DFT results

Sc4Zr5 (P-6m2) by r2SCAN → shear modulus 50 GPa, Young's modulus 123 GPa
Bi2(CO3)F4 (Ama2, No. 40) by rev-vdW-DF2 → density 6.99 g/cm³, energy above competing phases 11 meV/atom